- a-Ga-Zn-O (cation ratio Ga:Zn = 1:5), O atom (bonded to 1 Ga and 2 Zn; 1.50 Å from the defect) at interstitial H (charge -1; as a hydroxyl; nearest metals Zn at 2.5 Å, Zn at 2.5 Å, Zn at 2.6 Å, Zn at 2.6 Å and Zn at 2.9 Å): HSE06 on r²SCAN geometries (remark: such values missed their lab check; a learned potential made the glass; it may ionize in a larger cell; metals trap two of the electrons, and in HSE06 such forms are almost never as stable as charge +1; includes a lasting rearrangement of the glass) C_Q (e²qQ/h) of ¹⁷O 2.61 MHz
- clean Co(0001) single-crystal surface, ordered monolayer of the carboxylic acid C7H5F9O2 (R-COOH → RCOO* + ½ H2, R = 1H,1H,2H,2H-perfluorohexyl), coverage 3.81 molecules nm⁻², 2 per surface cell: rev-vdW-DF2 (remark: not checked against measurements; uncertain by about 0.2 μB) adsorption-induced change in the spin magnetic moment of the ferromagnetic slab -0.1 μB per molecule
- reaction Ir(CH2CHCH2)3(g) + 21/2 chd(g) → Ir(s) + 21/2 C6H6(g) + 9 CH4(g), chd: 1,3-cyclohexadiene: rev-vdW-DF2 (remark: this method missed its lab check, putting depositions too far uphill) ΔE_rxn (electronic) -12.74 eV, ΔG at 200 °C with each gas at 1 bar -18.00 eV, ΔG at 300 °C with each gas at 1 bar -18.98 eV, ΔG at 400 °C with each gas at 1 bar -19.96 eV
- HfAl2O5 (amorphous), reaction Hf-O + HBr → Hf-Br + H-O of one molecule with one Hf-O bond, at one 2.96 Å bond picked as typical, with the attacked Hf bonded to 6 O, and the leaving O to 3 Al at angles of 74°, 77° and 136° to the bond: PBE0-D3(BJ) on r²SCAN+rVV10 geometries (remark: a learned potential made the glass) computed supercell bandgap at the Γ point prior to insertion of the molecule 6.62 eV
- uncovered (0001) face of ruthenium, band of the bend of CH bonded to two C and Ru (the 7th highest in wavenumber of 7 such; one mode per cell) at the reacting site after the step C5H5* → C5H4* + H* (earlier: Cp is adsorbed alone), 1.0 nm² per periodic cell: r²SCAN+rVV10 (remark: not checked against measurements; the product may have lower forms) integrated IR absorption intensity per cell, polarised along the surface normal 0.0 km/mol
- GeS2 (amorphous), reaction Ge-S + NH3 → Ge-NH2 + H-S of one molecule with one Ge-S bond, single typical site: bond length 2.22 Å, Ge under attack with 4 S neighbors, departing S with 2 Ge neighbors and a bond angle of 100°: r²SCAN+rVV10 (remark: this method missed its lab check on reaction energies; a learned potential made the glass; other bonds change too) G(products) − G(reactants) at 25 °C with each gas at 1 bar 1.22 eV, G(products) − G(reactants) at 400 °C with each gas at 1 bar 1.77 eV, G(products) − G(reactants) at 900 °C with each gas at 1 bar 2.46 eV
- 3C-SiC, substitutional Co on the Si site, charge state q = 0, spin S = 1/2: PBEsol (partly with r²SCAN force constants) + T-matrix and Boltzmann transport (remark: the same calculation in r2SCAN missed its lab check; leaves out scattering by the defect's spin or reorientation; rough, as its spin state depends on the k-points; rough, as an atom is too loosely held to be harmonic) defect concentration at which κ_latt(300 K) is 10% below its defect-free value 5.6e+17 per cm³, defect concentration at which κ_latt(300 K) is 50% below its defect-free value 1.3e+19 per cm³
- unpassivated Au(111) surface, reaction TiCl4 → TiCl3* + Cl* (dissociative adsorption), in-plane supercell area 1.16 nm²: r²SCAN+rVV10 (remark: this method missed its lab check on barriers) activation energy from the adsorbed state 0.52 eV, apparent barrier referenced to separated reactants -0.16 eV, reverse activation barrier Ea(rev) 0.13 eV, maximum uphill energy along the reaction pathway, from any state to any later one 0.52 eV
- BAs (F-43m) with Mg on 3.12% of the B sites (1.1×10²¹ cm⁻³), periodic array of neutral dopants, at the undoped r2SCAN lattice, no spin-orbit coupling: TASK on r²SCAN geometries (remark: not checked against measurements) doping-induced energy shift of the bottom level of the split CB edge manifold 0.072 eV, CB-edge spectral weight in the lowest split level 84 %, shift with doping of the next-to-lowest level of the split conduction band minimum (CBM) 0.137 eV, fraction of conduction-band-edge spectral weight in the second lowest of the split levels 10 %
- beta-Ga2O3 [C2/m], Be on Ga's site next to S on O's site, charge -1, on the Ga site with 4 O at 1.84 to 1.87 Å and the O site with 3 Ga at 1.84 to 1.94 Å, atom: S with 1 Be at 2.13 Å and 2 Ga at 2.25 to 2.26 Å, part of the defect: HSE06 ΔSCF on r²SCAN geometries (remark: such values missed their lab check, which had only other elements) S 2p core-level binding energy shift relative to substitutional S on the O site in charge state 0 -1.04 eV
- fluorinated monoclinic ZrO2(-111), with 18.0 F per nm², etch step *ZrF4 + HCl(g) → *ZrF4-Cl + H (on 1 O), where Cl is shared with Zr (HCl splitting its H-Cl bond), initial-state d(Zr–O) = 1.97, 1.99, 2.24 Å, d(Zr–F) = 2.02, 2.07, 2.16, 2.36 Å, 1.33 nm² surface cell: r²SCAN+rVV10 (remark: the surface is metastable, as it has a lower form) slab HOMO energy vs. vacuum before the reaction step -9.62 eV, pre-reaction lowest unoccupied energy level of the slab with respect to vacuum -4.91 eV
- wurtzite AlN [P63mc], Si on Al's site next to Si on Al's site, charge 0, C1 but nearly Cs symmetry: r2SCAN minimum Si-N bond distance at the defect site 1.710 Å, average distance to 3 neighbouring N atoms from the defect Si whose closest N is further away 1.790 Å, net integrated spin magnetization 0 Bohr magnetons
- zinc-blende CdTe, pair made of H at an interstitial site and a missing Te atom, energetically preferred configuration in each charge state: HSE06 (remark: the pair may not be bound; not checked against measurements) lowest eigenvalue of the elastic dipole tensor in charge state +3, with the Fermi level at the VBM (positive for lattice expansion) 14.7 eV, intermediate principal double-force moment of the defect (elastic dipole, positive = expansive), charge +3, Fermi level at the top of the valence band 15.9 eV, most positive principal value of the elastic dipole tensor for charge state +3, Fermi level pinned at the VBM (positive for an expansive defect) 16.4 eV
- B3-type AlN with Dy at 25% cation-site occupancy, zero external stress, random alloy modelled by one Al36Dy12N48 SQS: LDA (remark: not checked against measurements) total energy relative to the wurtzite structure 105.9 meV per formula unit
- otherwise H-terminated Si(110), band of the Si-C stretch of CH3 bonded to Si (mixed with the wag of SiH2 bonded to C and Ge; one mode per cell) at the reacting site after the step SiH3CH3(g) → SiH2CH3* + H* (at two bonded surface atoms (bare Ge and bare Ge)), 1.3 nm² per periodic cell: r²SCAN+rVV10 (remark: the product may have lower forms) bond length averaged over the stretching bonds 1.871 Å, Cartesian force constant of the bonded pair projected onto the bond axis 14.3 eV/Å², contrib. of named motion to band 68 %
- protolytic equilibrium [Ti(C2H4NO2)2(OH)2] ⇌ [TiO(C2H4NO2)2(OH)]⁻ + H⁺ in aqueous medium, ligand, in any protonation state: glycinate: r²SCAN-D4/SMD//B3LYP-D4 with no outer waters and a literature proton hydration energy (remark: the same calculation in ωB97M-V/SMD missed its lab check; the method's mean absolute error on like measurements is 4.0 log units) ionisation constant pKa at 25 °C 8.3